Calculated properties

an S vacancy near the interface of amorphous SiO₂ on monolayer MoS₂ (1.5 Å into the monolayer MoS2 from interface 1, at a site bonded to 3 Mo) was studied in TASK (remark: one site in one model; one charge is only metastable; the same calculation in HSE06 missed its lab check), where its defect level (+1/0) above the valence band edge of monolayer MoS₂ equals -0.15 eV.
an O vacancy near the interface of amorphous Al₂O₃ on monolayer MoS₂ (6.2 Å into the amorphous Al2O3 from interface 1, at a site bonded to 3 Al) was studied in r²SCAN+rVV10 (remark: one site in one model; one charge is only metastable; the same calculation in HSE06 missed its lab check), where its defect level (+1/0) above the valence band edge of monolayer MoS₂ equals 2.24 eV.
an S vacancy with added 2 H near the interface of amorphous HfO2 on monolayer MoS2 (1.5 Å into the monolayer MoS2 from interface 1) was studied in TASK (remark: one site in one model; one charge is only metastable; its depth differs with its charge; the same calculation in HSE06 missed its lab check), where its defect level (0/-1) above the valence band edge of monolayer MoS₂ equals 2.34 eV and its defect level (-1/-2) above the valence band edge of monolayer MoS₂ equals 2.34 eV.